Within DFT-HSE06, a substitutional Co impurity at the Y site in cubic yttrium sesquioxide (charge +2, spin 3, on the Y site with 6 O at a mean 2.28 Å, about C1 symmetry, nucleus: O with 3 Y at 2.25 to 2.35 Å, 2.85 Å from the atom with the most spin) (remark: a lower, rearranged state exists) is found to have a ¹⁷O A$_{iso}$ of -6.63 MHz, an anisotropic part b of the ¹⁷O hyperfine interaction (A∥ = a$_{iso}$ + 2b) of -20.5 MHz, a quadrupolar coupling constant χ of oxygen-17 of -14.6 MHz, an EFG asymmetry (V$_{xx}$ − V$_{yy}$)/V$_{zz}$ of 0.06, a net spin within the atom's Voronoi cell of 0.816 electrons and a s-orbital spin population in the atom's PAW sphere of 0.011 electrons. Within DFT-r2SCAN, an extra Ge atom in organosilicate glass (SiCOH) with CH$_2$ as a quarter of its bridges (q = 0, average of the lowest-energy sites of the cells) (remark: not checked against measurements; the glass is a bond-switching model) is found to have a formation energy in the Ge-rich limit (bulk Ge reference) of 2.06 eV and a solution energy (atomic Ge reference) of -1.82 eV. polar orthorhombic (Pca21) Hf0.5Zr0.5O2 with Ca on 6.25% of the cation sites and compensating vacancies on 3.12% of the O sites (clamped to the polar phase's (001) plane at -2% biaxial strain, in its own lowest orientation, one quasi-random Hf15Zr15Ca2O62 cell) was studied in DFT (LDA) (remark: not checked against measurements), where its computed band gap E$_g$ (counting any defect levels) equals 3.56 eV. Within DFT-r2SCAN, La on Hf's site next to N on O's site in HfZrO4 (space group Pc) (polar orthorhombic phase, Hf and Zr in alternate (001) planes, charge +2, at a 4-fold site of O, C1 symmetry, atom: the defect's N, with 2 O, 1 Hf, 1 Zr and 1 La as neighbours) is found to have an on-site IFC along the stiffest principal axis (rest of the lattice fixed) of 31.8 eV/Å², an on-site IFC (intermediate axis, other atoms fixed) of 24.0 eV/Å² and a minimum principal value of the onsite force-constant tensor Φ$_{ii}$ (all other atoms clamped) of 15.0 eV/Å². The reaction O-H* + In(NMe2)3 → O-In(NMe2)2* + HNMe2 (first ligand exchange) on hydroxylated wurtzite ZnO(0001) with 5.6 bridging OH/nm² (surface cell area 1.08 nm²) was studied in r2SCAN+rVV10 (remark: a more strongly bound state lies off this path; the polar slab has an unscreened field), where its zero-point vibrational energy (ZPVE) correction to the barrier height, measured from the adsorbed state equals -0.10 eV and its ΔZPE_ads before reaction equals 0.06 eV. A Ga atom (neighbours O at 1.85, 1.86 and 1.88 Å; nearest metal Zn at 2.89 Å; 1.75 Å from the defect) with the most spin in its sphere at an O vacancy with one H 2.4 Å away (charge 0; as H on metal; the missing O was bonded to 1 Ga and 3 Zn; the metals nearest to the vacant site are Ga at 1.7 Å, Zn at 2.1 Å, Zn at 2.1 Å, Zn at 2.5 Å and Ga at 3.2 Å) in amorphous Ga-Zn oxide (Ga:Zn = 1:5) was studied in LAK on r2SCAN geometries (remark: a learned potential made the glass; this form is never the stable one in HSE06), where its s-orbital spin population in the atom's PAW sphere equals 0.116 electrons, its on-site p spin magnetisation within the PAW radius equals 0.115 electrons and its d-orbital spin population in the atom's PAW sphere equals 0.002 electrons. Within PBEsol ΔSCF on r2SCAN+rVV10 geometries, an F atom (in C5H3F6O2; bonded to C; one of 6 alike) of reacted hexafluoroacetylacetone (enol) (turned into C5H3F6O2 (with H from the slab, on Si)) on silicon (100) surface in the 2×1 reconstruction with one hydrogen atom bonded to each dimer atom (coverage = 0.85/nm2) (remark: not checked against measurements; other products may be lower) is found to have a ΔE$_B$(F 1s) vs. F bonded to C in gas-phase Hhfac, mean of 6 alike atoms of -1.72 eV. Within r2SCAN+rVV10//rev-vdW-DF2, the elementary step Si(CH3)2* → SiCH3* + CH3* over Al/Cu-terminated CuAl2(101) (θ phase) (remark: the same calculation in rev-vdW-DF2 missed its lab check) is found to have a transition-state energy relative to the adsorbed reactant of 1.22 eV. Within PBEsol on r2SCAN geometries, Si on N's site in V2N (space group P-31m) (the lowest of the inequivalent sites) (remark: not checked against measurements) is found to have a defect formation energy of dissolved Si, chemical potentials set by bulk Si and N$_2$ of 5.77 eV. Within PBEsol on rescaled r2SCAN geometries, a free-standing 3.95 nm thick (110) film of OsSi (space group Pm-3m) (19 atomic layers, 300 K, current along [001]) (remark: not checked against measurements) is found to have a width-normalized ballistic conductance of 24.8 G₀/nm, a conductance per unit cross-section in the ballistic limit of 0.487 ×10¹⁵ S/m², an area-normalized ballistic conductance relative to bulk of 1.09 and an electrical conductivity normalized to the bulk value for the same constant relaxation time of 0.822. Within HSE06 on r2SCAN geometries, an Ru atom inserted into amorphous Zn$_2$SiO$_4$ (charge state +2, averaged over cells) (remark: not checked against measurements; a learned potential made the glass; a lower path may be missing) is found to have an E$_m$ for migration 10 Å away from the lowest-energy site of 2.77 eV. Within LAK on r2SCAN geometries, a Zn atom (bonded to 3 O at 1.89 to 1.96 Å) in amorphous gallium-zinc oxide (1:2 Ga:Zn) (pristine, quenched model 6) (remark: such values missed their lab check; a learned potential made the glass) is found to have a ⁶⁷Zn quadrupole coupling C_Q (eQV_zz/h) of 49.0 MHz. Within DFT-r2SCAN, Al-site-doped AlN (P63mc, [Ga]/([Ga]+[Al]) = 2.78%, N_Ga = 1.3×10²¹ cm⁻³) (non-SOC calculation, ordered array of neutral impurities, host at its undoped r2SCAN lattice constants) (remark: not checked against measurements) is found to have an Ω$_{cell}$ × rms electron–dopant matrix element M$_{kk}$′ for k and k′ 0.63 Å⁻¹ apart at 0.80 eV from the band edge of 25 eV Å³. Within DFT-HSE06, a substitutional Zn impurity at the Ga site in β-gallium sesquioxide (at the Ga site with 4 O neighbors (average distance 1.84 Å), spin moment 1 μB in the 0 charge state and 0 μB in the -1 charge state, with the -1 charge state in a metastable structure) (remark: the carrier changes its orbital on the way; the host also self-traps holes; such barriers missed their lab check, and real ones can be far lower) is found to have an E$_b$ (Marcus), hole capture, q = -1 of 0.00 eV. Within DFT-HSE06, a substitutional Tc impurity at the Si site in alpha-quartz silicon(IV) oxide (space group P3$_2$21) (charge +1, spin 1, about C2 symmetry, nucleus: O with 2 Si at 1.60 to 1.62 Å, 3.53 Å from the atom with the most spin, mean of 2 alike) is found to have a principal component of A(¹⁷O) with the smallest absolute value of -0.24 MHz, a ¹⁷O principal hyperfine coupling constant (middle by magnitude) of -0.30 MHz, a largest-magnitude principal value of the ¹⁷O hyperfine tensor of -1.23 MHz and a core-polarization contribution to the ¹⁷O isotropic hyperfine coupling constant of 0.11 MHz. Within DD-PBE0 on HSE06 geometries, a substitutional Pd impurity at the Ga site in zinc-blende gallium monophosphide (charge 0, spin 3/2, about Td symmetry, nucleus: Pd with 4 P at 2.36 Å, part of the defect and with the most spin) (remark: transition-metal guests' couplings missed their lab check; the ground state is unsure; the orbital term is left out, and may be large) is found to have a b(¹⁰⁵Pd) [A∥ = a + 2b] of 0.00 MHz. Within PBEsol ΔSCF on r2SCAN+rVV10 geometries, a surface Ru atom (bonded to O and 9 Ru, and to S of the adsorbate; 1.1 Å below the adsorbate-free surface's top heavy atom; one of 3 alike) beside adsorbed atomic S on Ru(0001), with a quarter layer of O in hcp hollows (2×2) (coverage 0.99 per nm²) is found to have a Ru 3d5/2 core-level binding energy relative to E$_F$ (calibrated against one experimental peak) of 280.19 eV and a Ru 3d5/2 core-level shift with respect to the substrate line of 0.20 eV. a supported Mg_6 cluster on bare MgO(100) (no reaction with the surface) was studied in HSE06+D3(BJ)//r2SCAN+rVV10 (remark: the same calculation in r2SCAN+rVV10 missed its lab check; a larger cell may hold a lower, longer shape; the program warned about an electronic state), where its energy of the heaped or upright form relative to the flat-lying form equals 0.37 eV. Within r2SCAN+rVV10, a free-standing (100) film of 6 cation layers cut from α-PbO2-type (Pbcn) TiO2 (indexed on a 4.5 × 5.5 × 4.9 Å cell, with 1 HF taken up on each face per 27 Å² cell) (remark: not checked against measurements; sensitive to the arrangement of H; the k-mesh can miss a band edge) is found to have an energy from the valence band maximum to the vacuum level (average of both surfaces) of 8.29 eV, an EA (average of both surfaces) of 5.21 eV and a computed band gap E$_g$ (counting any surface states) of 3.08 eV. Within r2SCAN with semicore states, an O atom (bonded to 3 In and 1 Zn at 2.04 to 2.35 Å) in amorphous indium-zinc oxide (2:1 In:Zn) (pristine, quenched model 6) (remark: such values missed their lab check; a learned potential made the glass) is found to have a ¹⁷O quadrupole coupling C_Q (eQV_zz/h) of 2.06 MHz. Within r2SCAN+rVV10 on rev-vdW-DF2 geometries, an ordered monolayer of the silanetriol C4H12O3Si (O-H* + R-Si(OH)3 → O-Si(OH)2R* + H2O, R = butyl) on fully OH-capped 4H-SiC(0001) surface, one OH per topmost Si (4.88 molecules/nm², 2 per cell) (remark: not checked against measurements; on the hexagonally stacked one of this polytype's two terraces; the silanes aren't cross-linked) is found to have a monolayer formation energy per molecule from the uncoated substrate and the vapor (negative values favorable) of -0.18 eV. Within DFT-r2SCAN, an Pt atom inserted into amorphous Al$_2$O$_3$ (q = -1, average of the lowest-energy sites of the cells) (remark: this method missed its lab check; a learned potential made the glass) is found to have a d$_{min}$(Pt–X), X = any neighbouring atom of 2.28 angstrom. Within HISS, a V_O–F complex near the a-Al$_2$O$_3$/β-Ga$_2$O$_3$(-201) interface (β-Ga$_2$O$_3$, d = 3.3 Å from interface 1) (remark: one site in one model; shallow levels aren't counted) is found to have a stable charge across the gap of β-Ga2O3 of 1 e. Within ωB97X-D3(BJ), the gas-phase adduct of RuCl4 with H2O2 preceding protonolysis to Ru(OOH)Cl3 and HCl (spin multiplicity 1) is found to have a scissile Ru–Cl bond distance of 2.19 angstrom, a MBO(Ru–Cl) for the bond broken during the reaction of 1.00, a scissile H–O bond distance of 0.98 angstrom, a MBO(H–O) for the bond broken during the reaction of 0.94, a r(Ru–O) for the bond made in the reaction of 2.25 angstrom and a Mayer bond order (MBO) of the Ru–O bond created during the reaction of 0.33.